Calculated properties

* nickel molybdenum fluoride NiMoF6 (space group R-3): HSE theoretical Eg^dir 2.340 eV, G_VRH 26.02 GPa, E_VRH 57.61 GPa, elastic tensor component C11 48.44 GPa, elastic tensor component C12 -7.21 GPa, elastic tensor component C13 22.39 GPa
* Zr5Al2Si3 (space group R-3m): GGA-PBEsol volume per atom 20.3 Å³ per atom